DFT results

AmO2 (Fm-3m), neutral O vacancy, 24-atom cell; PBEsol (remark: doubtful); density of states within about 0.4 eV of the Fermi level: 0.978 states/eV per atom; spin polarisation near the Fermi level: 100 %
CaAu3Zn3 (P63/m), (0001) surface, 8.4 Å film; HSE12; work function: 3.57 eV
Ir5Pt (Cmmm); HSE06; calculated band gap: 0.00 eV
Rb2AlInBi2H2 (Pm); HSE06; calculated band gap: 0.68 eV
NaScAg2Cl6 (R3), Hg_Ag defect (site 2 of 2), substituted fraction x = 1/8; PBEsol; substitution energy: 0.76 eV
Ga3B2P3Sb2 (R3m), Al_Ga defect (next to 3 P), 16.7% Al doping; r2SCAN; density of states within about 0.4 eV of the Fermi level: 0.114 states/eV per atom
Nb11Mo (Cmmm), (010) facet, d_slab = 20.8 Å; r2SCAN+D3(BJ)-ATM; density of states within about 0.2 eV of the Fermi level: 1.287 states/eV per atom
ordered GaAs0.4Sb0.6 (Cm), V_As^{0} defect (site 1 of 2), 30-atom supercell, referenced to the pure elements; PET-OMat-S (machine-learned potential) (remark: doubtful: a label or description may not fit the structure that was computed); formation energy: 2.58 eV